First-principles data

Calculations on the (10-10) surface plane of Mg2CdZn3O6 (space group P31m) (9.9 Å thick film) with r2SCAN yield a γ_surf of 1.29 J/m^2.
With PET-OMat-S (machine-learned potential), we obtain for a cadmium dopant on a gold site (Cd_Au) in AuCu3Sn4 (space group C2/m) (site fraction 1/4) a substitutional energy of 0.97 eV.
With MACE-MPA-0 (machine-learned potential), we obtain for TiNbP2 (space group Imm2) a heat of formation of -1.06 eV per atom.
With PW91, we obtain for Cu substituting for Ir in PdCoIr2Si8 (space group Cmmm) (1 in 4) an electronic density of states near the Fermi level (within about 0.4 eV) of 0.224 states/eV per atom.
With LDA, we obtain for a nickel dopant on a silicon site (Ni_Si) in tetragonal WSi2 (space group I4/mmm) (5.56% Ni doping, -3.6% biaxial strain in the (001) plane) an electronic density of states near the Fermi level (within about 0.4 eV) of 0.290 states/eV per atom.
With PBE+D3(BJ), we obtain for a neutral vacant sulfur site (Vac_S) (next to 2 Hf and 1 Ti) in Hf2ZrTiS8 (space group P2/m) (pure-element reservoirs, 24-atom supercell) an E_form of 3.66 eV.
With PBE, we obtain for the (11-20) surface of 15R-ZnS (space group R3m) (7.7 Å film) a VBM depth below vacuum of 6.17 eV. As measured, ZnS (phase not stated) has an ionisation energy of 7.5 eV (photothreshold).
Calculations on a nitrogen dopant on an oxygen site (N_O) in tetragonal ZrO2 (site fraction 1/16) with PBEsol yield a total spin magnetic moment of the cell of 0.999 Bohr magnetons and a largest atomic spin magnetic moment of 0.487 Bohr magnetons.
With LDA, we obtain for a scandium dopant on a tantalum site (Sc_Ta) in TaNbS3Se (space group P3m1) (site fraction 1/4) (remark: doubtful: it includes the strain energy of another functional's geometry) a substitutional energy of -0.50 eV.
With r2SCAN, we obtain for ordered Sn0.05Ge0.05Si0.9 (space group Cm) a ρ of 2.772 g/cm3, a mean nearest-neighbour (NN) spacing of 2.362 Å, a unit-cell parameter a of 31.87 Å, a b-axis lattice constant of 3.899 Å, a c of 6.737 Å and a conventional unit cell angle β of 94.08 deg.
With MACE-MPA-0+D3(BJ) (machine-learned potential), we obtain for a nanosheet of Hf2ZrSe6 (space group C2/m) (thickness of 2 layers) a cleavage energy of 0.46 J/m^2.
With PBEsol, we obtain for Mg2Zn2S3Se (space group P3m1) a unit-cell parameter a of 3.927 Å and a c of 12.96 Å.
With PBEsol, we obtain for a neutral monovacancy (Vac_Si) in hexagonal diamond Si (space group P6_3/mmc) (simulation box of 36 atoms) an average nearest-neighbor outward relaxation at the defect site of -0.216 Å and a maximum host-atom displacement of 0.349 Å.
Calculations on a sheet of Bi2Te3 (space group R-3m) (2 layers) with r²SCAN+D3(BJ) yield a VBM depth below vacuum of 5.10 eV. Measurements on Bi2Te3 (R-3m) find an ionisation energy of 5.3 eV (photoemission threshold).
Calculations on P substituting for S (site 2 of 2) in TiSnS2Se2 (space group P3m1) (12.5% P) with LDA yield an electronic density of states near the Fermi level (within about 0.4 eV) of 0.303 states/eV per atom.
Calculations on a neutral hydrogen interstitial (H_i) in ordered W0.5Mo0.5Se2 (space group P-3m1) (pure-element reservoirs, 36-atom supercell) with PBE (remark: doubtful: it includes the strain energy of another functional's geometry) yield an E_form of 1.24 eV.
With r²SCAN+D3(BJ)-ATM, we obtain for a nanosheet of TiS3 a CBM effective mass of 0.62 m0.
Calculations on the (010) surface of TiTaAl4 (space group Amm2) (5.9 Å film) with PBEsol yield an electron work function of 4.36 eV.
Calculations on an aluminum dopant on a lead site (Al_Pb) in PbGe11 (space group P3m1) (site fraction 1/4) with PBEsol yield a unit-cell parameter a of 4.038 Å, a c of 20.20 Å, an avg. dopant–NN distance (4 neighbors) of 2.446 Å and a per-atom volume change ΔV/V_0 of -1.524 %.
Calculations on a neutral vacant boron site (Vac_B) in BP (space group Imm2) (-1.2% biaxial (110) strain, 32-atom supercell, P-rich conditions) with LDA (remark: doubtful: it includes the strain energy of another functional's geometry) yield an E_form of 3.11 eV.
With PBEsol, we obtain for the (10-10) surface plane of SnPb2SeTe2 (space group P-3m1) (11.5 Å thick film) an electron affinity (EA) of 4.10 eV.
With r2SCAN, we obtain for a neutral vacant carbon site (Vac_C) in TiHfCN (space group R3m) (pure-element reservoirs, 28-atom supercell) an E_form of 1.84 eV.
Calculations on the (010) surface plane of YScIn2N4 (space group Cm) (8.3 Å thick film) with PBE (remark: doubtful: the gap is so narrow that the bands may be crossed or inverted) yield a computed band gap of 0.10 eV.
With PBE, we obtain for the (001) surface plane of scheelite-type AgReO4 (11.6 Å thick film) a γ_surf of 0.15 J/m^2.